Calculated properties

At the DFT-r2SCAN level, FeNi₂ [C2/m] shows a bare plasma frequency ω_pl of 6.13 eV, a root-mean-square Fermi velocity of 4.62 ×10⁵ m/s, an interconnect figure of merit ρλ of 8.99 ×10⁻¹⁶ Ω m², a ħω_p,min of 5.99 eV, a ħω_p (max) of 6.34 eV and a product of bulk resistivity and mean free path (ρ_0λ) along the optimal axis of 8.35 ×10⁻¹⁶ Ω m².